AM05 predicts that cubic Laves phase CaPt2 (pressure: 1.5 GPa) has an average volume per atom of 18.1 A^3/atom. r2SCAN+rVV10 gives SnReSe4 (P-6m2, hexagonal) a N(E) within ~0.2 eV of E_F of 0.454 states/eV per atom. DFT (PBE) predicts that PdAu4Cu3Sn4 (C2/m) (-2.4% uniaxial strain along [001]) has a N(E) within ~0.4 eV of E_F of 0.338 states/eV per atom. Measurements on Zr (hexagonal, P63/mmc) find a band gap of 0 eV (a metal, no gap). MS2 predicts that fcc Zr has a calculated VBM–CBM gap of 0.00 eV. MACE-MPA-0 (machine-learned potential) predicts that Ti2CoSi (F-43m, cubic) (-1% equibiaxial strain in (001)) has an elastic strain energy of 1.140 meV atom⁻¹ and an average in-plane stress (tensile positive) of -1.312 GPa. SevenNet-0+D3(BJ) (machine-learned potential) predicts that Zr3GeO8 (P-4m2, tetragonal) (remark: without LO-TO splitting) has a highest-frequency Γ mode without LO–TO splitting of 674 cm^-1. DFT (PBEsol) gives TaNbN (Cm, monoclinic) (-0.8% equibiaxial strain in (001)) an average volume per atom of 13.0 A^3/atom. DFT (PBE) gives a sheet of WSeTe a direction-averaged hole mass m_h (harmonic mean) of 0.526 m0.